Computed values

According to DFT-r2SCAN, Nb₃Co₄B₇ (#63) has a states at the Fermi level of 0.37 per eV per atom.
At the DFT-r2SCAN level, Zr2Rh5In (Pbam) shows a unscreened plasma energy of free electrons of 3.19 eV, a least unscreened plasma energy over polarisations of 2.82 eV, a lowest plasmon of 12.56 eV, a sunlight absorbed by an opaque piece of 45 %, a daylight through a 10 nm film of 14 % and a width of hyperbolic range of 0.00 eV.
At the DFT-r2SCAN level, Zr2CuSi2 (C2/m) shows an elastic constant (C44) of 123 GPa, an elastic constant (C55) of 92.1 GPa, an elastic constant (C66) of 112 GPa, an elastic constant (C15) of -0.4 GPa, an elastic constant (C25) of -0.8 GPa and an elastic constant (C35) of 3.6 GPa.
At the DFT-r2SCAN level, La₄IrCu (#11) shows an interband ε2 (0.5 eV) of 89, an interband ε2 (0.75 eV) of 56, an interband ε2 (1 eV) of 43, an interband ε2 (1.25 eV) of 36, an interband ε2 (1.5 eV) of 27 and an interband ε2 (2 eV) of 15.
At the DFT-r2SCAN level, Sr₂LaCu₂GaO₇ (#46) shows an elastic constant (C44) of 62.1 GPa, an elastic constant (C55) of 51.2 GPa and an elastic constant (C66) of 56.4 GPa.
According to DFT-r2SCAN, Rh3Ir4Pt2 (C2/m) has a volume of 14.3 Å³ per atom.
At the r²SCAN+rVV10 level, BaPtBiSb (#63) shows a states at the Fermi level of 0.30 per eV per atom.
According to DFT-r2SCAN, Cr2Pt6B (Fm-3m) has a magnetic moment of 0.83 μB per atom.
According to DFT-r2SCAN, La2Pt3InSi4 (P-4m2) has an absorption of a small sphere in water (400 to 700 nm) of 14 μm²/μm³ and an absorption of a small sphere in water (700 to 1350 nm) of 7.7 μm²/μm³.
According to r²SCAN+U, BaCo₂O₄ (#59) has a distance to the next valence band of 0.00 eV.
According to DFT-r2SCAN, CsPaTeO6 (Imma) has an electron effective mass of 2.00 electron masses.
At the r²SCAN+rVV10 level, AlPSe₄ (#16) shows an electron effective mass of 1.90 electron masses.
According to DFT-r2SCAN, V₄Sn₂CN (#164) has a calculated band gap of 0.00 eV.
According to DFT-r2SCAN, PtSi₃As₂ (#1) has an elastic constant (C11) of 178 GPa, an elastic constant (C12) of 70.8 GPa, an elastic constant (C13) of 89.9 GPa, an elastic constant (C22) of 243 GPa, an elastic constant (C23) of 55.8 GPa and an elastic constant (C33) of 202 GPa.
According to DFT-r2SCAN, Ti₂Pd₃Cu₂ (#12) has an interband ε2 (0.5 eV) of 51, an interband ε2 (0.75 eV) of 38, an interband ε2 (1 eV) of 37, an interband ε2 (1.25 eV) of 32, an interband ε2 (1.5 eV) of 29 and an interband ε2 (2 eV) of 26.
According to DFT-r2SCAN, Zr3ZnAl (Cmcm) has an electrons per atom (filled shells, Zr 4d) of 3.2, a band centre from the Fermi level (filled shells, Zr 4d) of -1.65 eV, an electrons per atom (filled shells, Zn 3d) of 9.9, a band centre from the Fermi level (filled shells, Zn 3d) of -7.34 eV, an electrons per atom (filled shells, Al 3p) of 2.6 and a band centre from the Fermi level (filled shells, Al 3p) of -2.36 eV.